{"formula": "zinc-blende indium monoarsenide", "sg": "F-43m, cubic", "case": "sulfur dopant on an arsenic site, charge +1, no free-carrier scattering, 1e20 defects/cm³", "xc": "HSE06 (partly with r2SCAN force constants) + T-matrix and Boltzmann transport", "remark": "the same calculation in r2SCAN missed its lab check on dopants that give free carriers; the defect's scattering is probably a little low", "decrease in the lattice contribution to the thermal conductivity at 300 K [%]": 15, "added lattice thermal resistivity Δ(1/κ_L) at 300 K [m K/kW]": 6.7}
{"formula": "a C dangling bond (backed by three Si, a C adatom over a second-layer C) with added H near the interface of SiO2 on the polar faces of 4H-SiC", "case": "0.4 Å into the amorphous SiO2 from interface 1, the Si face, (0001), of 4H-SiC against SiO2", "xc": "HISS", "remark": "one site in one model; a lower structure may be missing; the defect moves or rebonds away from this site; the same calculation in HSE06 missed its lab check", "binding energy of H relative to the gas-phase atom (Fermi energy at the valence-band maximum of 4H-SiC, positive if favourable) [eV]": 3.53}
{"formula": "monoclinic hafnium(IV) oxide", "sg": "P2_1/c, monoclinic", "case": "iron dopant on a hafnium site, net spin 5 μB at charge -1 and 4 μB at charge -2", "xc": "DFT-HSE06", "remark": "the host also self-traps holes; such values missed their lab check", "PL band width W(0 K) for hole capture by the -2 state [eV]": 0.55}
{"formula": "the reaction HCHO* → CH2* + O* on Al/Sc-terminated Al3Sc(111)", "xc": "r2SCAN+rVV10//rev-vdW-DF2", "remark": "the same calculation in rev-vdW-DF2 missed its lab check", "E_TS − E_IS, with the adsorbed reactant as initial state [eV]": 0.75, "E_a,app (from the gas-phase reactant) [eV]": -1.66}
{"formula": "a Si dangling bond (backed by three Si) near the interface of SiO2 on Si(001) (model 3)", "case": "0.8 Å into the Si from interface 2, total charge 0, reaction: Si• + H2 → Si-H + H", "xc": "r2SCAN+rVV10", "remark": "one path at one site in one model; a doubtful saddle; no saddle lies above both ends; the same calculation in HSE06 missed its lab check", "activation barrier in the forward direction [eV]": 1.07}
{"formula": "Mo(110), with half a layer of O in threefold hollows (2×1)", "case": "C atom (in CH3O; bonded to 3 H and O) of the adsorbed product of the step MeOH → OMe* + H* (MeOH dissociates at a bond to H), coverage 0.89 per nm²", "xc": "r2SCAN+rVV10", "remark": "the product may have lower forms", "C-H bond distance [Å]": 1.09, "C-O bond distance [Å]": 1.44, "Δz above the uppermost heavy atom of the adsorbate-free surface [Å]": 1.7}
{"formula": "rearranged form of fluorinated monoclinic ZrO2(-111), with F, after adsorbing 1.5 HF per nm²", "case": "reaction HF(g) → HF(surface, split or whole), 1.33 nm² cell", "xc": "r2SCAN+rVV10", "remark": "not checked against measurements", "average reaction energy from zero to this coverage [eV]": -1.11, "average reaction energy from 0.8 per nm² to this coverage [eV]": -1.04}
{"formula": "monolayer CuInP2S6 in the CuInP2S6-type structure", "case": "in a form with no polar shift, on its own relaxed lattice", "xc": "DFT-r2SCAN", "remark": "not checked against measurements", "energy difference from the polar phase [meV per 10-atom cell]": 296.45}
{"formula": "reaction of HCl with Ge(OH)2F–OGe(OH)3 (model compound for GeO2) that cleaves the Ge–O linkage in aqueous solution", "case": "3 further explicit waters, etchant at 1 mol/L, its parts already together, associative path", "xc": "ωB97M-V/C-PCM//B3LYP-D4", "remark": "this method missed its lab check", "free energy of the pre-reaction complex with respect to the isolated reactants at 25 °C [kJ mol⁻¹]": 18.0, "Gibbs free energy of the first transition state (Ge-Cl bond formation) relative to the separated reactants at 25 °C [kJ mol⁻¹]": 17.5, "G(first intermediate, adduct) − G(separated reactants) at 25 °C [kJ mol⁻¹]": 3.4, "Gibbs energy ΔG of transition state 2 (transfer of hydrogen) relative to the infinitely separated reactants at 25 °C [kJ mol⁻¹]": 8.5, "ΔG of the second intermediate vs. separated reactants (adduct, 25 °C) [kJ mol⁻¹]": 0.9, "Gibbs free energy of TS3 (Ge-O bond cleavage) relative to the separated reactants at 25 °C [kJ mol⁻¹]": 23.4}
{"formula": "zirconium(IV) silicate", "sg": "I4_1/amd, tetragonal", "case": "carbon hopping between interstitial positions, path: the lowest for long-range travel along one line, charge +4", "xc": "DFT-r2SCAN", "remark": "a rival form or path lies close; not checked against measurements", "lowest principal value of the migration dipole tensor, P_saddle − ⟨P_ground⟩ with the ground state averaged over its orientations (positive when it dilates the lattice) [eV]": -11.3, "ΔP_2 (ΔP_1 ≤ ΔP_2 ≤ ΔP_3), principal values of the saddle-point elastic dipole minus the orientation-averaged ground-state dipole, positive = expansive [eV]": 5.4, "largest principal value of the saddle-point elastic dipole tensor relative to the orientationally averaged ground-state dipole tensor (positive for lattice expansion) [eV]": 10.2}
{"formula": "HCHO* on Pt(111)", "xc": "rev-vdW-DF2", "remark": "this method missed its lab check", "E_ad (negative = bound) [eV]": -0.72, "ΔE_form with CH4, H2O and H2 gases as the energy reference [eV]": 1.62}
{"formula": "clean (0001) surface of ruthenium", "case": "reaction Ru(EtCp)2 → C14H17Ru* + H* (by C-H scission; Ru(EtCp)2 = bis(ethylcyclopentadienyl)ruthenium) at a full inhibitor layer of thiophene (bound by thiophene → C4H4S*; 2.5 per nm²), less one molecule per cell,, 1.57 nm² cell, gas at 10 Pa", "xc": "transition-state theory on r2SCAN+rVV10", "remark": "not checked against measurements; an unconfirmed saddle; with estimated vibrations", "E_a(from adsorbed state, 250 °C) in the Arrhenius rate law [eV]": 0.43, "log₁₀ of the Arrhenius prefactor for the surface reaction starting from the adsorbed state, in s⁻¹, at 250 °C": 12.8, "log10 of the surface reaction rate constant relative to the adsorbed state, k in s⁻¹, T = 250 °C": 8.7, "log10 k_r (reverse reaction, k_r in s⁻¹) at 250 °C": 9.5, "decadic logarithm of the reaction probability per incident molecule at 250 °C": 0.0}
{"formula": "P42/nmc-phase Hf0.5Zr0.5O2 whose cation sites are 12.5% Er and whose O sites are 3.12% vacant, the vacancies compensating the dopant", "case": "stress-free, one quasi-random Hf14Zr14Er4O62 cell", "xc": "DFT-r2SCAN", "remark": "not checked against measurements", "⟨ε_∞⟩": 4.78}
{"formula": "gas-phase reaction PH2Et → PH3 + C2H4", "xc": "r2SCAN-D4//PBE0-D3(BJ)", "remark": "not checked against measurements", "ΔH‡_298K for a single step [kJ mol⁻¹]": 269.3}
{"formula": "2-atom Sn cluster on clean Si(100), p(2×2) asymmetric-dimer reconstruction", "case": "lowest form found, unreacted with the surface", "xc": "DFT-PBEsol", "remark": "the same calculation in r2SCAN+rVV10 missed its lab check; may include a change of the surface itself", "island binding energy per atom with respect to well-separated adatoms (> 0 if bound) [eV]": 0.22, "energy required to detach a single atom from the cluster onto the bare surface as an isolated adatom [eV]": 0.44}
{"formula": "gas-phase EI fragmentation GeCl2(NH2) + e⁻ → [GeCl(NH2)]⁺ + Cl + 2e⁻", "xc": "CCSD(T)//ωB97X-D3(BJ)", "remark": "not checked against measurements", "thermochemical threshold E_th(0 K) [eV]": 11.41}